Simulation summary

| Crystal | Space group | Theory | Result |
|---|---|---|---|
| rhombohedral Na3SbSeS3 | R3m, No. 160 | r2SCAN | volumetric mass density 3.16 g/cm³; formation energy ΔEcp relative to the most competing phases 3 meV atom⁻¹; cohesive energy 3.07 eV/atom |
| tetragonal Rb4UO5 | I4/m, No. 87 | r2SCAN | volumetric mass density 4.62 g/cm³; cohesive energy 4.66 eV/atom |